N on C's site with added H near the interface of nitrided SiO2 on the polar faces of 4H-SiC, 3.8 Å into 4H-SiC from interface 1, Si face (0001) of 4H-SiC against nitrided SiO2
functional: DFT-HSE06
remark: one site in one model; its depth differs with its charge; this method missed its lab check
trap energy ET − EV for the +2/0 transition, with EV of 4H-SiC: 1.44 eV